gallium mononitride, Cd(Ga)–Sn(Ga) complex, charge +1, spin 1/2, about Cs symmetry, nucleus: N with 3 Ga at 1.90 to 1.92 Å and 1 Cd at 2.13 Å, 3.57 Å from the atom with the most spin, mean of 2 alike by DD-PBE0 on HSE06 geometries → ¹⁴N Fermi contact hyperfine constant 1.53 MHz, axial part b of the ¹⁴N hyperfine interaction (A∥ = a_iso + 2b) 3.18 MHz, e²Qq/h (¹⁴N) 0.71 MHz, integrated spin magnetization in the atom's Voronoi volume 0.059 electrons
beta-Si3N4 in P63/m, Hf on Si's site next to Si on N's site, charge 0, spin 1/2, on the N site with 3 Si at a mean 1.74 Å, about C1 symmetry, nucleus: N with 4 Si at 1.80 to 2.03 Å, 2.03 Å from the atom with the most spin by r²SCAN on HSE06 geometries (remark: in a test radical the isotropic part was over 25% off the all-electron value) → ¹⁴N Fermi contact hyperfine constant 4.25 MHz, axial part b of the ¹⁴N hyperfine interaction (A∥ = a_iso + 2b) 2.71 MHz
aluminium nitride, N(i)–N(i) complex, charge -1, spin 1/2, about C1 symmetry, nucleus: N with 4 Al at 1.82 to 1.95 Å, 2.39 Å from the atom with the most spin by r²SCAN on HSE06 geometries (remark: in a test radical the isotropic part was over 25% off the all-electron value) → ¹⁴N Fermi contact hyperfine constant 9.23 MHz, axial part b of the ¹⁴N hyperfine interaction (A∥ = a_iso + 2b) 3.07 MHz
BN in F-43m, Si on B's site next to a vacancy of N, charge +1, spin 1/2, about Cs symmetry, nucleus: N with 4 B at 1.52 to 1.56 Å, 1.52 Å from the atom with the most spin, mean of 2 alike by PBEsol on HSE06 geometries → ¹⁴N Fermi contact hyperfine constant 8.53 MHz, axial part b of the ¹⁴N hyperfine interaction (A∥ = a_iso + 2b) 2.22 MHz, e²Qq/h (¹⁴N) 0.17 MHz, integrated spin magnetization in the atom's Voronoi volume 0.038 electrons